| crystal | method | remark | result |
|---|---|---|---|
| a single Ag adatom on monolayer 1T-HfS2 | transition-state theory on r²SCAN+rVV10 | this method missed its lab check on barriers; may depend on the cell and k-mesh; only a scale, as the barrier is under 3 kT | Γ_hop per path in the easiest direction at 400 °C 9.1e+10 s⁻¹ |
| titanium adatom on rhodium (110) | transition-state theory on PBEsol | the same calculation in r2SCAN+rVV10 missed its lab check on barriers; the adatom is metastable, as it's lower once it enters or rearranges the surface; only a scale, as the barrier is under 3 kT | Γ_hop per path in the easiest direction at 100 °C 1.1e+11 s⁻¹; Γ_hop per path in the easiest direction at 250 °C 2.3e+11 s⁻¹; Γ_hop per path in the easiest direction at 400 °C 3.6e+11 s⁻¹ |
| one Sb adatom on Si(111):Cl (one Cl on each surface Si) | transition-state theory on HSE06//r²SCAN+rVV10 | the same calculation in r2SCAN+rVV10 missed its lab check on barriers; a barrier under about 0.01 eV isn't resolved; the adatom is metastable, as it's lower once it enters or rearranges the surface; the prefactor is assumed, and may be tenfold off; only a scale, as the barrier is under 3 kT | Γ_hop per path in the easiest direction at 25 °C 5.3e+12 s⁻¹; Γ_hop per path in the easiest direction at 100 °C 6.9e+12 s⁻¹; Γ_hop per path in the easiest direction at 250 °C 1e+13 s⁻¹; Γ_hop per path in the easiest direction at 400 °C 1.3e+13 s⁻¹ |
| isolated Mo adatom on strained Pt(111) (in-plane εxx = εyy = −3%) | transition-state theory on PBEsol with r²SCAN+rVV10's prefactor | not checked against measurements; functionals disagree on its spin | Γ_hop per path in the easiest direction at 25 °C 1e+10 s⁻¹; Γ_hop per path in the easiest direction at 100 °C 3.1e+10 s⁻¹; Γ_hop per path in the easiest direction at 250 °C 1.1e+11 s⁻¹ |
| carbon adatom on palladium (111) | transition-state theory on r²SCAN+rVV10 with PBEsol's prefactor | this method missed its lab check on barriers; the slab's magnetism may be an artefact | Γ_hop per path in the easiest direction at 25 °C 200 s⁻¹; Γ_hop per path in the easiest direction at 100 °C 29000 s⁻¹; Γ_hop per path in the easiest direction at 250 °C 9e+06 s⁻¹ |
| a single Cu adatom on monolayer h-BN under 3% of biaxial tension | transition-state theory on r²SCAN+rVV10 | this method missed its lab check on barriers; only a scale, as the barrier is under 3 kT | Γ_hop per path in the easiest direction at 400 °C 1.1e+11 s⁻¹ |
| single adatom of In on a one-layer-thick MoTe₂ sheet | transition-state theory on PBEsol with r²SCAN+rVV10's prefactor | the same calculation in r2SCAN+rVV10 missed its lab check on barriers; the program warned about an electronic state | Γ_hop per path in the easiest direction at 25 °C 1.5e+10 s⁻¹; Γ_hop per path in the easiest direction at 100 °C 3.8e+10 s⁻¹ |
| single Al atom adsorbed on the bare (1̄11) surface of monoclinic HfO₂ | transition-state theory on r²SCAN+rVV10 | this method missed its lab check on barriers | Γ_hop per path in the easiest direction at 25 °C 0.0019 s⁻¹; Γ_hop per path in the easiest direction at 100 °C 2.8 s⁻¹; Γ_hop per path in the easiest direction at 250 °C 12000 s⁻¹; Γ_hop per path in the easiest direction at 400 °C 1.2e+06 s⁻¹ |
| single F adatom on clean RuAl(110) | transition-state theory on RPBE with rev-vdW-DF2's prefactor | the same calculation in r2SCAN+rVV10 missed its lab check on barriers; only a scale, as the barrier is under 3 kT | Γ_hop per path in the easiest direction at 25 °C 1.1e+12 s⁻¹; Γ_hop per path in the easiest direction at 100 °C 1.3e+12 s⁻¹; Γ_hop per path in the easiest direction at 250 °C 1.6e+12 s⁻¹; Γ_hop per path in the easiest direction at 400 °C 1.8e+12 s⁻¹ |
| a single P adatom on Hf(0001) | transition-state theory on PBEsol | the same calculation in r2SCAN+rVV10 missed its lab check on barriers; only a scale, as the barrier is under 3 kT | Γ_hop per path in the easiest direction at 250 °C 4.2e+11 s⁻¹; Γ_hop per path in the easiest direction at 400 °C 7.2e+11 s⁻¹ |
| iron adatom on zinc (0001) | transition-state theory on PBEsol with r²SCAN+rVV10's prefactor | the same calculation in r2SCAN+rVV10 missed its lab check on barriers; only a scale, as the barrier is under 3 kT | Γ_hop per path in the easiest direction at 400 °C 1.9e+11 s⁻¹ |
| a single Ni adatom on TiN(111), with a full layer of O in the places of the next N | transition-state theory on RPBE with r²SCAN+rVV10's prefactor | the same calculation in r2SCAN+rVV10 missed its lab check on barriers; an idealized termination | Γ_hop per path in the easiest direction at 25 °C 9.4e+07 s⁻¹; Γ_hop per path in the easiest direction at 100 °C 8.5e+08 s⁻¹; Γ_hop per path in the easiest direction at 250 °C 1e+10 s⁻¹; Γ_hop per path in the easiest direction at 400 °C 4.2e+10 s⁻¹ |
| one chlorine atom adsorbed on a 1T-phase ZrS₂ monolayer | transition-state theory on r²SCAN+rVV10 | this method missed its lab check on barriers; the prefactor is assumed, and may be tenfold off | Γ_hop per path in the easiest direction at 25 °C 7.2e+08 s⁻¹; Γ_hop per path in the easiest direction at 100 °C 5.5e+09 s⁻¹; Γ_hop per path in the easiest direction at 250 °C 6.2e+10 s⁻¹; Γ_hop per path in the easiest direction at 400 °C 2.5e+11 s⁻¹ |
| magnesium adatom on aluminum (100) | transition-state theory on r²SCAN+rVV10 | this method missed its lab check on barriers | Γ_hop per path in the easiest direction at 25 °C 200000 s⁻¹; Γ_hop per path in the easiest direction at 100 °C 6.6e+06 s⁻¹; Γ_hop per path in the easiest direction at 250 °C 3.7e+08 s⁻¹; Γ_hop per path in the easiest direction at 400 °C 3.4e+09 s⁻¹ |
| nitrogen adatom on molybdenum (211) | transition-state theory on PBEsol with r²SCAN+rVV10's prefactor | the same calculation in r2SCAN+rVV10 missed its lab check on barriers | Γ_hop per path in the easiest direction at 25 °C 87 s⁻¹; Γ_hop per path in the easiest direction at 100 °C 14000 s⁻¹; Γ_hop per path in the easiest direction at 250 °C 4.9e+06 s⁻¹; Γ_hop per path in the easiest direction at 400 °C 1.3e+08 s⁻¹ |
| magnesium adatom on iridium (111) | transition-state theory on PBEsol with r²SCAN+rVV10's prefactor | the same calculation in r2SCAN+rVV10 missed its lab check on barriers; only a scale, as the barrier is under 3 kT | Γ_hop per path in the easiest direction at 250 °C 2.3e+11 s⁻¹; Γ_hop per path in the easiest direction at 400 °C 4.1e+11 s⁻¹ |
| single W atom adsorbed on the Ta(110) surface at a biaxial tensile strain of 3% | transition-state theory on PBEsol with r²SCAN+rVV10's prefactor | not checked against measurements | Γ_hop per path in the easiest direction at 25 °C 0.00039 s⁻¹; Γ_hop per path in the easiest direction at 100 °C 0.60 s⁻¹; Γ_hop per path in the easiest direction at 250 °C 2500 s⁻¹; Γ_hop per path in the easiest direction at 400 °C 260000 s⁻¹ |
| a single H adatom on V(110) | transition-state theory on RPBE with PBEsol's prefactor | the same calculation in r2SCAN+rVV10 missed its lab check on barriers; the slab's magnetism may be an artefact | Γ_hop per path in the easiest direction at 25 °C 6.3e+08 s⁻¹; Γ_hop per path in the easiest direction at 100 °C 4.8e+09 s⁻¹; Γ_hop per path in the easiest direction at 250 °C 5.1e+10 s⁻¹; Γ_hop per path in the easiest direction at 400 °C 1.9e+11 s⁻¹ |
| single adatom of Rh on a one-layer-thick MoSe₂ sheet | transition-state theory on rev-vdW-DF2 with r²SCAN+rVV10's prefactor | the same calculation in r2SCAN+rVV10 missed its lab check on barriers | Γ_hop per path in the easiest direction at 25 °C 0.13 s⁻¹; Γ_hop per path in the easiest direction at 100 °C 76 s⁻¹; Γ_hop per path in the easiest direction at 250 °C 110000 s⁻¹; Γ_hop per path in the easiest direction at 400 °C 6.6e+06 s⁻¹ |
| tantalum adatom on tungsten (211) | transition-state theory on r²SCAN+rVV10 with PBEsol's prefactor | this method missed its lab check on barriers; the program warned about an electronic state; the slab's magnetism may be an artefact | Γ_hop per path in the easiest direction at 25 °C 1.5 s⁻¹; Γ_hop per path in the easiest direction at 100 °C 410 s⁻¹; Γ_hop per path in the easiest direction at 250 °C 240000 s⁻¹; Γ_hop per path in the easiest direction at 400 °C 8.4e+06 s⁻¹ |
| a single Y adatom on monolayer WSe2 | transition-state theory on PBEsol | the same calculation in r2SCAN+rVV10 missed its lab check on barriers; a closer site of lower spin may have been missed; assumes that the spin changes freely along the path; the prefactor is assumed, and may be tenfold off | Γ_hop per path in the easiest direction at 25 °C 410 s⁻¹; Γ_hop per path in the easiest direction at 100 °C 58000 s⁻¹; Γ_hop per path in the easiest direction at 250 °C 1.7e+07 s⁻¹; Γ_hop per path in the easiest direction at 400 °C 4.4e+08 s⁻¹ |
| chlorine adatom on gold (100) | transition-state theory on RPBE with r²SCAN+rVV10's prefactor | the same calculation in r2SCAN+rVV10 missed its lab check on barriers | Γ_hop per path in the easiest direction at 25 °C 8.1e+09 s⁻¹; Γ_hop per path in the easiest direction at 100 °C 2.6e+10 s⁻¹; Γ_hop per path in the easiest direction at 250 °C 1e+11 s⁻¹ |
| single Mn adatom on clean GaAs(110) | transition-state theory on r²SCAN+rVV10 | this method missed its lab check on barriers | Γ_hop per path in the easiest direction at 25 °C 1.5e+06 s⁻¹; Γ_hop per path in the easiest direction at 100 °C 2.6e+07 s⁻¹; Γ_hop per path in the easiest direction at 250 °C 6.8e+08 s⁻¹; Γ_hop per path in the easiest direction at 400 °C 4.1e+09 s⁻¹ |
| isolated Co adatom on monolayer WS₂ under 3% biaxial tensile strain | transition-state theory on HSE06//r²SCAN+rVV10 with r²SCAN+rVV10's prefactor | the same calculation in r2SCAN+rVV10 missed its lab check on barriers | Γ_hop per path in the easiest direction at 25 °C 190 s⁻¹; Γ_hop per path in the easiest direction at 100 °C 23000 s⁻¹; Γ_hop per path in the easiest direction at 250 °C 5.4e+06 s⁻¹; Γ_hop per path in the easiest direction at 400 °C 1.1e+08 s⁻¹ |
| single Al adatom on clean TiC(100) | transition-state theory on r²SCAN+rVV10 | this method missed its lab check on barriers | Γ_hop per path in the easiest direction at 25 °C 3000 s⁻¹; Γ_hop per path in the easiest direction at 100 °C 180000 s⁻¹; Γ_hop per path in the easiest direction at 250 °C 1.9e+07 s⁻¹; Γ_hop per path in the easiest direction at 400 °C 2.6e+08 s⁻¹ |
| single Co atom adsorbed on the Ag(111) surface at a biaxial tensile strain of 1.5% | transition-state theory on PBEsol with r²SCAN+rVV10's prefactor | not checked against measurements; only a scale, as the barrier is under 3 kT | Γ_hop per path in the easiest direction at 25 °C 1.4e+11 s⁻¹; Γ_hop per path in the easiest direction at 100 °C 2.4e+11 s⁻¹; Γ_hop per path in the easiest direction at 250 °C 4.4e+11 s⁻¹; Γ_hop per path in the easiest direction at 400 °C 6.3e+11 s⁻¹ |
| single Co adatom on the Co_0.75Cr_0.25 surface alloy on Co(0001) (alloyed in the top layer only) | transition-state theory on RPBE | not checked against measurements; a lower route may have been missed; the added element's arrangement is assumed | Γ_hop per path in the easiest direction at 25 °C 3600 s⁻¹; Γ_hop per path in the easiest direction at 100 °C 230000 s⁻¹; Γ_hop per path in the easiest direction at 250 °C 2.6e+07 s⁻¹; Γ_hop per path in the easiest direction at 400 °C 3.5e+08 s⁻¹ |
| single In adatom on clean GaN(101̄0) | transition-state theory on r²SCAN+rVV10 | this method missed its lab check on barriers; the search for paths was incomplete; a saddle lies slightly off the traced path; a lower route may have been missed; the prefactor is assumed, and may be tenfold off | Γ_hop per path in the easiest direction at 25 °C 2.4e+07 s⁻¹; Γ_hop per path in the easiest direction at 100 °C 3.7e+08 s⁻¹; Γ_hop per path in the easiest direction at 250 °C 9e+09 s⁻¹; Γ_hop per path in the easiest direction at 400 °C 5.6e+10 s⁻¹ |
| a single Co adatom on Ru(0001) with Ti in a quarter of its top layer | transition-state theory on RPBE with r²SCAN+rVV10's prefactor | not checked against measurements; the added element's arrangement is assumed | Γ_hop per path in the easiest direction at 25 °C 350 s⁻¹; Γ_hop per path in the easiest direction at 100 °C 36000 s⁻¹; Γ_hop per path in the easiest direction at 250 °C 7.2e+06 s⁻¹; Γ_hop per path in the easiest direction at 400 °C 1.3e+08 s⁻¹ |